First-principles data

At the rev-vdW-DF2 with spin-orbit coupling level, a 5-layer stack of WSe2 in AbA BcB CaC AcA BaB stacking (stacking listed bottom to top, anions in uppercase) (remark: not checked against measurements) shows a conduction band minimum relative to the vacuum above (at 0.56 of the way from Γ to K) of -4.087 eV, a share of the conduction band minimum on layer 1 from the bottom of 30 %, a share of the conduction band minimum on layer 2 from the bottom of 40 %, a share of the conduction band minimum on layer 3 from the bottom of 24 %, a share of the conduction band minimum on layer 4 from the bottom of 6 % and a share of the conduction band minimum on layer 5 from the bottom of 1 %.

At the rev-vdW-DF2 with spin-orbit coupling level, a 5-layer stack of MoS2 in AbA BcB CbC BcB CbC stacking (stacking listed bottom to top, anions in uppercase) (remark: not checked against measurements) shows a conduction band minimum relative to the vacuum above (at 0.53 of the way from Γ to K) of -4.616 eV, a share of the conduction band minimum on layer 1 from the bottom of 12 %, a share of the conduction band minimum on layer 2 from the bottom of 25 %, a share of the conduction band minimum on layer 3 from the bottom of 29 %, a share of the conduction band minimum on layer 4 from the bottom of 26 % and a share of the conduction band minimum on layer 5 from the bottom of 8 %.

According to HSE06 on r²SCAN+rVV10 geometries, a 5-layer stack of WS2 in AbA BcB CaC BcB AbA stacking (stacking listed bottom to top, anions in uppercase) (remark: not checked against measurements) has a conduction band minimum relative to the vacuum above (at K) of -3.799 eV, a share of the conduction band minimum on layer 1 from the bottom of 50 %, a share of the conduction band minimum on layer 2 from the bottom of 0.00 %, a share of the conduction band minimum on layer 3 from the bottom of 0.00 %, a share of the conduction band minimum on layer 4 from the bottom of 0.00 % and a share of the conduction band minimum on layer 5 from the bottom of 50 %.

According to HSE06 on r²SCAN+rVV10 geometries, a 5-layer stack of BN in Ab Bc Cb Bc Ca stacking (stacking listed bottom to top, anions in uppercase) (remark: not checked against measurements) has a conduction band minimum relative to the vacuum above (at M) of -0.925 eV, a share of the conduction band minimum on layer 1 from the bottom of 7 %, a share of the conduction band minimum on layer 2 from the bottom of 25 %, a share of the conduction band minimum on layer 3 from the bottom of 40 %, a share of the conduction band minimum on layer 4 from the bottom of 22 % and a share of the conduction band minimum on layer 5 from the bottom of 6 %.